{"formula": "TaNiP(112) slab", "sg": "Pnma", "case": "spin polarisation off", "xc": "r2SCAN meta-GGA", "surface energy [J/m²]": 1.74}
{"formula": "HgZnAs2P2", "sg": "P21/c", "case": "(010) surface", "xc": "r2SCAN meta-GGA", "surface energy [J/m²]": 0.47}
{"formula": "Al2GeO5(10-1) slab", "sg": "C2/c", "xc": "r2SCAN meta-GGA", "surface energy [J/m²]": 1.48}
{"formula": "ZrIn(001) slab", "sg": "Cmcm", "xc": "DFT (PBEsol)", "surface energy [J/m²]": 1.38}